Within r2SCANh+SOC, NaZn2GaO4 [I-42m] is found to have a computed E_g of 3.04 eV.
Within PBEsol, SrO (strontium oxide) [P6_3/mmc] is found to have a max. Γ phonon freq. (computed cell) of 470.1 cm-1.
Within WC, PbO2 (lead dioxide) [Pnnm] (at 3 GPa) is found to have a computed E_g of 0.22 eV. Experiment gives PbO2 (β, P42/mnm) at ambient pressure an optical gap of 1.7 eV.
Within AM05, Ta2AlC [R3m] (on the lattice of Ta2InC) is found to have a computed E_g of 0.00 eV. In the lab, unstrained Ta2AlC (211 MAX phase, P63/mmc) shows a band gap of 0 eV (a metal, no gap).
Within r2SCAN+D3(BJ), Cu3TaSeS2Te [Cm] (remark: doubtful: it includes the strain energy of another functional's geometry) is found to have an E_f of -0.58 eV per atom.
SrCuAgGeS3Se [P1] (at 2 GPa) was studied in PBEsol, where its longest Cu bond length in the first coordination shell equals 2.409 angstrom and its ΔV/V equals -3.775 %.
Within PBEsol, AgGa2PSe2 [I-4m2] is found to have an E_f of -0.39 eV per atom.
NaAgAl2S4 [I-4] (+1% biaxial strain in the (001) plane) was studied in HSE06, where its cell volume per atom equals 22.2 Å^3/atom.
Within r²SCAN, In2Al5As4Bi3 [R3m] (-0.8% uniaxial strain along [1-100]) is found to have a cell volume per atom of 28.1 Å^3/atom.
Within r2SCANh, Sr3ZnN2O [P4/mmm] is found to have a computed direct gap E_g,dir of 1.940 eV.
K2Na2SSe [P4mm] was studied in PBEsol, where its cell volume per atom equals 26.8 Å^3/atom.
MoAg2Cu [I4/mmm] was studied in r²SCAN, where its E_f equals 0.71 eV per atom.
Within PBEsol, zinc-blende magnesium selenide [F-43m] (+1.6% biaxial strain in the (001) plane) is found to have a cell volume per atom of 26.4 Å^3/atom.
HfNi2Si2 [I4/mmm] (at 20 GPa) was studied in HSEsol, where its DOS near E_F (about ±0.2 eV) equals 0.329 states/eV per atom.
Within MACE-MPA-0 (machine-learned potential), Ti2TaCu3 [P2/m] is found to have a lowest q = 0 optical phonon frequency ν_opt (minus sign if imaginary) of 72.79 cm-1.
MgBeZnSe3 [P3m1] (+1.2% shear strain between [1-100] and [0001]) was studied in r²SCAN (remark: without LO-TO splitting), where its highest-frequency Γ mode without LO–TO splitting equals 517 cm-1.